{"compound": "diamond cubic Si", "space_group": "Fd-3m", "system": "Au on Si's site next to Te on Si's site, charge 0, spin 1/2, about Cs symmetry, nucleus: Si with 4 Si at 2.34 to 2.36 Å, 5.77 Å from the atom with the most spin, mean of 2 alike", "method": "DFT-HSE06", "remark": "the isotropic part lacks core polarization", "²⁹Si HFC A_xx (principal value of smallest magnitude) [MHz]": -8.49, "²⁹Si principal hyperfine coupling constant (intermediate in magnitude) [MHz]": -8.74, "largest-magnitude principal value of the ²⁹Si hyperfine tensor [MHz]": -14.7}
{"compound": "4H-SiC", "system": "Si-site Cd, 4H polytype, charge +1, spin 3/2, on the hexagonal site of Si, about C3v symmetry, nucleus: Si with 4 C at 1.86 to 1.88 Å, 1.86 Å from the atom with the most spin, mean of 3 alike, the lower in isotropic coupling's size of 2 such", "method": "DFT-HSE06", "remark": "the isotropic part lacks core polarization", "²⁹Si HFC A_xx (principal value of smallest magnitude) [MHz]": 6.60, "²⁹Si principal hyperfine coupling constant (intermediate in magnitude) [MHz]": 7.22, "largest-magnitude principal value of the ²⁹Si hyperfine tensor [MHz]": 7.44}
{"compound": "orthorhombic Si2N2O", "space_group": "Cmc2_1", "system": "B–N defect pair (B_Si–N_O), charge -1, spin 1/2, about C1 symmetry, nucleus: Si with 4 N at 1.69 to 1.75 Å, 1.69 Å from the atom with the most spin", "method": "DFT-HSE06", "remark": "the isotropic part lacks core polarization", "²⁹Si HFC A_xx (principal value of smallest magnitude) [MHz]": 34.4, "²⁹Si principal hyperfine coupling constant (intermediate in magnitude) [MHz]": 39.0, "largest-magnitude principal value of the ²⁹Si hyperfine tensor [MHz]": 40.1}
{"compound": "α-quartz SiO2", "space_group": "P3_221", "system": "Al–Ga defect pair (Al_Si–Ga_Si), charge -1, spin 1/2, about C1 symmetry, nucleus: Si with 4 O at 1.58 to 1.62 Å, 3.4 Å from the atom with the most spin", "method": "DFT-HSE06", "remark": "the isotropic part lacks core polarization", "²⁹Si HFC A_xx (principal value of smallest magnitude) [MHz]": 0.21, "²⁹Si principal hyperfine coupling constant (intermediate in magnitude) [MHz]": 1.31, "largest-magnitude principal value of the ²⁹Si hyperfine tensor [MHz]": 1.39}